1. orthorhombic MnFe2Co2(001) surface [Immm], 6.1 Å film: r²SCAN+rVV10 density of states within about 0.2 eV of the Fermi energy 0.974 states/eV per atom, spin polarization near the Fermi level -55.70 %, maximum local spin moment 3.047 Bohr magnetons
2. 1T-TiSe2 [P-3m1], sheet, 2 layers: PBE+rVV10L density of states within about 0.2 eV of the Fermi energy 0.271 states/eV per atom
3. TaW [Pm-3m]: r²SCAN density of states within about 0.2 eV of the Fermi energy 0.725 states/eV per atom, ⟨vF⟩ 6.794 10⁵ m/s
4. MgRh, (110) film, about 11 Å thick, with Au for the outermost Rh: WC density of states within about 0.2 eV of the Fermi energy 0.438 states/eV per atom
5. FeB-type HfSi(100) surface, 3.5 Å film: optB88-vdW density of states within about 0.2 eV of the Fermi energy 0.813 states/eV per atom
6. tetragonal BaFeCoAs2(100) surface [I-4m2], 3.9 Å film: GGA-PBE (remark: doubtful) density of states within about 0.2 eV of the Fermi energy 1.682 states/eV per atom
7. orthorhombic TiNbO4(010) surface [Cmmm], 13.6 Å film: WC density of states within about 0.2 eV of the Fermi energy 0.581 states/eV per atom
8. L10 PdAu(110) surface, 8.0 Å film: LDA (remark: doubtful) density of states within about 0.2 eV of the Fermi energy 0.935 states/eV per atom